Computed values

Within r2SCAN on r2SCAN+rVV10 geometries, Sn on the Al site at the 180° domain boundary on the (112̄0) plane in wurtzite AlN (armchair IDB, q = +1, 1 defect per 107 Å² of wall, rigid planar wall motion) (remark: not checked against measurements) is found to have a barrier to domain-wall motion in the defect-free reference, same wall area of 2.048 eV.

Within a collision-limit estimate on PBE0-D3(BJ), the gas-phase reaction ZnMeI → ZnI + Me (remark: not checked against measurements) is found to have a log10(k∞,max/s⁻¹) at 200 °C of -14.0, a log10(k∞,max/s⁻¹) at 300 °C of -8.4 and a log10(k∞,max/s⁻¹) at 400 °C of -4.5.

Within r2SCAN+rVV10, SiBr₄/fluorinated α-Al₂O₃(0001) (15.3 bridging F nm⁻²) (associative (non-dissociative) adsorption at 0.73 nm⁻²) is found to have a total Bader charge summed over the adsorbate atoms, net of nuclear charge of 0.03 e and a vacuum level shift ΔE_vac due to adsorption of 0.01 eV.

the gas-phase dissociation Hf(OMe)2⁺ → Hf(OMe)⁺ + OCH3 was studied in ωB97M-V//ωB97X-D3(BJ) (remark: not checked against measurements), where its 0 K dissociation energy equals 4.91 eV.

Within CCSD(T)//ωB97X-D3(BJ), ion-pair production in the gas phase (e + GeH₂F₂ → GeHF₂⁺ + H⁻ + e) (remark: not checked against measurements) is found to have a 0 K thermochemical threshold energy of 11.82 eV.

Within PBE0-D3(BJ)//ωB97X-D3(BJ), the gas-phase dissociation AlCpH2 → AlH2 + Cp (remark: not checked against measurements) is found to have a BDE at 0 K of 3.34 eV.

A surface O atom (bonded to 3 La; 2.8 Å below the surface's top heavy atom; one of 2 alike) of fluorinated hexagonal La2O3(0001), with 15.0 F per nm² was studied in r2SCAN on r2SCAN+rVV10 geometries (remark: one of several forms of this termination; the surface is metastable, as it has a lower form), where its Bader atomic charge q(O) in the electronic ground state equals -1.36 e.

gaseous SiHF2I (name: difluoroiodosilane) was studied in binary-encounter-Bethe (BEB) theory on Hartree-Fock orbitals with an ωB97M-V threshold (remark: not checked against measurements), where its Maxwellian EII rate coefficient at kT_e = 2 eV equals 2.9e-16 m³/s, its Maxwellian EII rate coefficient at kT_e = 3 eV equals 2.3e-15 m³/s, its Maxwellian EII rate coefficient at kT_e = 5 eV equals 1.4e-14 m³/s and its Maxwellian EII rate coefficient at kT_e = 10 eV equals 6.7e-14 m³/s.

a freestanding (001)-oriented tetragonal ZrO₂ (P42/nmc) thin film with a thickness of 6 cation layers (hkl in the 3.6 × 3.6 × 5.2 Å cell setting, 2 NH₃/26 Å² adsorbed on each face) was studied in LDA on r2SCAN+rVV10 geometries (remark: not checked against measurements; it may have no barrier to the lower form; only metastable), where its surface energy per unit area (mean of both faces, relative to the crystal and free NH3 at 0 K) equals 0.20 J m-2, its total energy referenced to the bulk monoclinic (P21/c) crystal and isolated NH₃ molecules at T = 0 K equals 108.2 meV per cation and its mean NH₃ uptake energy per molecule, relative to the adsorbate-free film (negative if downhill) equals -1.182 eV.

An O atom (neighbours Ga at 1.85 Å (which has 4 O), Ga at 1.87 Å (3 O), Zn at 2.03 Å (4 O); 2.32 Å from the defect) at an O vacancy holding one H (charge -1; as H on metal; the missing O was bonded to 1 In, 1 Ga and 2 Zn; nearest metals Zn at 1.9 Å, Zn at 2.1 Å, In at 2.7 Å, Ga at 2.7 Å and Zn at 3.1 Å) in amorphous InGaZnO4 was studied in r2SCAN ΔSCF (remark: not checked against measurements; a learned potential made the glass; metals trap two of the electrons, and in HSE06 such forms are almost never as stable as charge +1; without the cell's charged background, about 0.2 eV higher per unit of positive charge), where its O 1s binding energy relative to the average for oxygen in the defect-free film equals -0.21 eV.

Rh(C₂H₅)(PF₃)₂ on Rh(111) was studied in rev-vdW-DF2 (remark: some starts fell apart, so it may be short-lived), where its d_min(Rh_ads-Rh_surf) equals 2.50 Å, its nearest surface Rh distance from adsorbate P equals 2.18 Å, its intra-adsorbate Rh–C bond length equals 2.09 Å, its internal C-C bond length of the adsorbate equals 1.51 Å, its longest intra-adsorbate Rh-P bond length equals 2.60 Å and its longest intra-adsorbate F-P bond length equals 1.62 Å.

Within RPBE on rescaled r2SCAN geometries, a free-standing (110) slab, 1.17 nm thick, of Au (Fm3̄m) (thickness of 8 atomic planes) (remark: not checked against measurements) is found to have an E − E_bulk per atom at 0 K of 0.131 eV/atom and an effective surface energy γ_eff at 0 K (excess energy per nominal area) of 0.68 J m-2.

Within r2SCAN+rVV10, an M-phase (P21/c) HfO₂ (1̄01) film with 8 layers of metal ions and vacuum on both sides (uncovered surfaces, 1×2 periodic cell) (remark: not checked against measurements) is found to have an in-plane cation–anion polar displacement magnitude δ∥ at the film center of 0.023 Å and a size of the out-of-plane polar shift between the cation and anion sublattices in the middle of the film of 0.000 Å.

Within r2SCAN+rVV10, atomic N adsorbed on hydroxylated rutile SnO2(110), with 4.7 terminal OH and 4.7 bridging OH per nm² (surface coverage 0.78 /nm²) (remark: the gap nearly closes, so it's sensitive to the cell and method; a lower structure may have been missed; at best metastable, as a reacted form is lower in r2SCAN+rVV10; a bond of the surface opens) is found to have a minimum N-O distance between adsorbate N and surface O of 1.26 Å and a shortest H-bond distance r(H···N), surface O-H donor of 1.76 Å.

Within DFT (r2SCAN), Mo (Im3̄m) (uniaxial strain ⊥ (110), zero transverse strain) (remark: past the first instability in r2SCAN) is found to have a relative change in volume ΔV/V0 under 21% tensile strain of 21.0 %, a relative change in volume ΔV/V0 under 24% tensile strain of 24.0 %, a relative change in volume ΔV/V0 under 27% tensile strain of 27.0 %, a relative change in volume ΔV/V0 under 30% tensile strain of 30.0 %, a relative change in volume ΔV/V0 under 33% tensile strain of 33.0 % and a relative change in volume ΔV/V0 under 36% tensile strain of 36.0 %.

the gas-phase dissociation V(vinyl)Cl3 → VCl3 + C2H3 was studied in B2GP-PLYP-D3(BJ)//ωB97X-D3(BJ) (remark: not checked against measurements), where its BDE at 0 K equals 2.36 eV.

AlMe3 adsorbed on GaN(10-10), with one F on each top Ga and one H on each top N (associative (non-dissociative) adsorption at 1.01 nm⁻²) was studied in RPBE-D3//r2SCAN+rVV10 (remark: not checked against measurements; at best metastable, as a reacted form is lower in r2SCAN+rVV10), where its adsorption energy relative to half a TMA dimer in the gas phase equals -0.45 eV.

Within binary-encounter-Bethe (BEB) theory on Hartree-Fock orbitals with an ωB97M-V threshold, gaseous AlMe3(C2H4) (name: (ethylene)trimethylaluminium) (remark: not checked against measurements) is found to have a σ_ion (total, electron impact, 70 eV) of 17.7 Å², a σ_ion (total, electron impact, 100 eV) of 17.0 Å², a σ_ion (total, electron impact, 200 eV) of 13.1 Å², a σ_ion (total, electron impact, 500 eV) of 7.52 Å² and a σ_ion (total, electron impact, 1000 eV) of 4.52 Å².

The band of the symmetric Si-C stretch of CH3 bonded to Si (one mode per cell) at the reacting site after the step SiMe3Cl → SiMe3* + Cl* on clean (100) face of silicon with p(2×2)-ordered buckled dimers (1.2 nm² surface cell) was studied in r2SCAN+rVV10 (remark: not checked against measurements; this method's intensities are noisy on Si and Ge, and weak ones by twofold or more; the product may have lower forms), where its infrared band strength per cell for out-of-plane polarisation equals 3.0 km/mol.

An In atom (bonded to 5 O and 1 H; to 6 O without the defect; 2.32 Å from the defect) at an O vacancy holding one H (charge -1; as H on metal; the missing O was bonded to 3 In and 1 Ga; nearest metals Ga at 1.7 Å, In at 2.4 Å, In at 2.6 Å, In at 2.9 Å and In at 3.4 Å) in amorphous indium gallium zinc oxide with an atomic ratio of In:Ga:Zn = 3:1:1 was studied in LAK on r2SCAN geometries (remark: such values missed their lab check, which had only other elements; a learned potential made the glass; it may ionize in a larger cell; metals trap two of the electrons, and in HSE06 such forms are almost never as stable as charge +1; includes a lasting rearrangement of the glass), where its ¹¹⁵In quadrupole coupling C_Q (eQV_zz/h) equals -241 MHz.

the H-transfer step from adsorbed CH₂NH to the Ru(0001) surface, CH₂NH* → CH₂N* + H* was studied in harmonic transition-state theory on rev-vdW-DF2 (remark: this method missed its lab check on barriers), where its log10 of the forward rate constant in s⁻¹ at 200 °C equals 6.9, its log10 of the forward rate constant in s⁻¹ at 300 °C equals 8.0, its log10 of the forward rate constant in s⁻¹ at 400 °C equals 8.8, its base-10 logarithm of the per-site reverse rate constant in s⁻¹ at 300 °C and unit coverages equals 1.1 and its log10 of the reaction probability per incident gas molecule at 300 °C equals 0.0.

A titanium interstitial (Tiᵢ) in beta-Si₃N₄ (P6₃/m) (total magnetic moment 3 μB for q = +1 and 2 μB for q = 0) was studied in DFT (r2SCAN) (remark: one charge is never the lowest (negative U); the carrier changes its orbital on the way; such barriers missed their lab check, and real ones can be far lower), where its electron capture barrier from Marcus theory (initial charge state +1) equals 0.01 eV.

one Y atom on a free-standing h-BN monolayer with a four-atom vacancy (one B atom plus its three nearest neighbors removed) (at the saddle point for penetration through the sheet) was studied in r2SCAN+rVV10, where its sheet distortion energy (E_dist) equals 0.51 eV.

Ni₃ZnB₂ (C2/m) (r²SCAN geometry, b < c < a setting) was studied in r2SCAN + Boltzmann transport with a constant mean free path (remark: not checked against measurements), where its transverse ordinary magnetoresistance Δρ/ρ0 (three-axis mean, B × mean free path = 100 T·nm) equals 1.2 %, its transverse ordinary magnetoresistance Δρ/ρ0 (three-axis mean, B × mean free path = 1000 T·nm) equals 37 %, its longitudinal orbital MR (three-axis average, field × mean free path = 100 T nm) equals 0.71 % and its longitudinal orbital MR (three-axis average, field × mean free path = 1000 T nm) equals 19 %.